In2Ga2STe5 in Cm by GGA-PBEsol -> V/N 31.2 Å^3/atom
ScHfZr5Ti in No. 38 by GGA-PBEsol -> V/N 21.7 Å^3/atom
KAuCdS2 in No. 13 by r²SCAN+rVV10 -> V/N 25.3 Å^3/atom
Ga6PSb3As2 in No. 5 by PET-OMat-S (machine-learned potential) -> V/N 26.3 Å^3/atom
Y4CS3 in I4/mmm by r2SCAN meta-GGA -> V/N 20.2 Å^3/atom
Hg3STe2 in No. 44 by r2SCAN meta-GGA -> V/N 32.1 Å^3/atom
Sr2NiCu3Si2 in No. 156 by GGA-PBEsol -> V/N 18.8 Å^3/atom
TiRh4Al5 in No. 123 by r2SCAN meta-GGA -> V/N 13.8 Å^3/atom